- PtAgCuAl (Pmmm), +2% biaxial strain in the (001) plane: GGA-PBEsol distance from silver to the furthest atom in its first coordination sphere 2.808 Å
- Rh3AgB4 (Pmm2): GGA-PBE distance from silver to the furthest atom in its first coordination sphere 2.382 Å
- TaW3Ag (Cm), +1% uniaxial strain along [001]: r²SCAN distance from silver to the furthest atom in its first coordination sphere 3.241 Å, mean ε_trans -0.276 %
- AgSnF6 (P-1), +1.5% biaxial strain in the (001) plane: LDA distance from silver to the furthest atom in its first coordination sphere 2.083 Å, relative change in the (001) interplanar spacing -1.448 %
- InAg3O2 (Cmme), at 8 GPa: r²SCAN distance from silver to the furthest atom in its first coordination sphere 2.127 Å, ΔV/V_0 -15.29 %
- Ag2NiSn (Pmn21), -2.4% biaxial strain in the (010) plane: GGA-PBEsol distance from silver to the furthest atom in its first coordination sphere 3.027 Å, relative change in the (010) interplanar spacing 3.889 %
- AgAlSSe (Cc), -1.5% biaxial strain in the (010) plane: GGA-PBE distance from silver to the furthest atom in its first coordination sphere 2.719 Å, relative change in the (010) interplanar spacing 1.442 %
- AgCu2Sn (Amm2), -1% biaxial strain in the (100) plane: GGA-PBEsol distance from silver to the furthest atom in its first coordination sphere 2.977 Å, relative change in the (100) interplanar spacing 1.084 %
- Ag2AsO3F (C2/c), -4.5% uniaxial strain along [100]: GGA-PBEsol distance from silver to the furthest atom in its first coordination sphere 2.811 Å, mean ε_trans 2.594 %
- Ni3Ag3Sn2 (Pm), +1% biaxial strain in the (001) plane: GGA-PBEsol distance from silver to the furthest atom in its first coordination sphere 3.243 Å, relative change in the (001) interplanar spacing -0.964 %
- K4Ag2AsBi (Amm2): GGA-PBEsol distance from silver to the furthest atom in its first coordination sphere 3.191 Å
- Ag2O3 (Fdd2), -0.5% uniaxial strain along [001]: GGA-PBEsol distance from silver to the furthest atom in its first coordination sphere 2.036 Å, mean ε_trans 0.145 %
- Co3Ag (Pmmm), -1.5% biaxial strain in the (001) plane: GGA-PBEsol distance from silver to the furthest atom in its first coordination sphere 2.740 Å, relative change in the (001) interplanar spacing 2.102 %
- orthorhombic AgF2, +1% biaxial strain in the (001) plane: r2SCAN+D3(BJ) distance from silver to the furthest atom in its first coordination sphere 2.099 Å, relative change in the (001) interplanar spacing -1.346 %
- Ag3Cu3Sn2 (Pmm2), -2% biaxial strain in the (001) plane: GGA-PBEsol distance from silver to the furthest atom in its first coordination sphere 3.097 Å, relative change in the (001) interplanar spacing 3.161 %
- AuAgSn8 (C222), -0.75% biaxial strain in the (001) plane: GGA-PBEsol distance from silver to the furthest atom in its first coordination sphere 2.892 Å, relative change in the (001) interplanar spacing 0.813 %
- Ag2CuSn (P21/m), +1.5% biaxial strain in the (100) plane: LDA distance from silver to the furthest atom in its first coordination sphere 3.241 Å, relative change in the (100) interplanar spacing -1.846 %
- AgCuAl2 (Pmm2), +4.5% uniaxial strain along [001]: r²SCAN distance from silver to the furthest atom in its first coordination sphere 2.960 Å, mean ε_trans -1.397 %
- AgCu3Ni2Sn2 (Pmm2), -0.75% uniaxial strain along [100]: r²SCAN distance from silver to the furthest atom in its first coordination sphere 2.828 Å, mean ε_trans 0.329 %
- Pd3Ag3Sn2 (Pmm2): GGA-PBE distance from silver to the furthest atom in its first coordination sphere 3.051 Å
- LiAgS2 (Pnnm), +0.75% uniaxial strain along [001]: GGA-PBEsol distance from silver to the furthest atom in its first coordination sphere 2.392 Å, mean ε_trans -0.312 %
- Ag7Cd (Cmmm), +2% biaxial strain in the (010) plane: GGA-PBEsol distance from silver to the furthest atom in its first coordination sphere 2.972 Å, relative change in the (010) interplanar spacing -2.939 %
- Au2AgIn (Pmm2): GGA-PBEsol distance from silver to the furthest atom in its first coordination sphere 2.958 Å
- CoAgGe2 (Pmn2_1), at 4.5 GPa: GGA-PBEsol distance from silver to the furthest atom in its first coordination sphere 2.809 Å, ΔV/V_0 -3.331 %
- YAgSTe (Pmm2), -2% biaxial strain in the (001) plane: r²SCAN distance from silver to the furthest atom in its first coordination sphere 2.865 Å, relative change in the (001) interplanar spacing 2.072 %
- PdAg2ZnAl4 (Amm2), -0.8% biaxial strain in the (010) plane: GGA-PBEsol distance from silver to the furthest atom in its first coordination sphere 3.012 Å, relative change in the (010) interplanar spacing 1.808 %
- Cu2Ag5In3 (Pm), +1.5% biaxial strain in the (001) plane: GGA-PBE distance from silver to the furthest atom in its first coordination sphere 3.322 Å, relative change in the (001) interplanar spacing -1.518 %
- Ag3CuAl8 (C222): r²SCAN distance from silver to the furthest atom in its first coordination sphere 2.802 Å
- W4Ag3 (Fmm2), -3% uniaxial strain along [001]: r²SCAN distance from silver to the furthest atom in its first coordination sphere 3.210 Å, mean ε_trans 0.749 %
- Ag3In3Bi2 (Pm), at 4.5 GPa: r²SCAN distance from silver to the furthest atom in its first coordination sphere 3.323 Å, ΔV/V_0 -7.670 %
- Ag3In3SnSb (Pmm2), +2.4% uniaxial strain along [010]: GGA-PBEsol distance from silver to the furthest atom in its first coordination sphere 3.191 Å, mean ε_trans -0.823 %
- NbRhCoAg (Pmmm): r²SCAN distance from silver to the furthest atom in its first coordination sphere 2.853 Å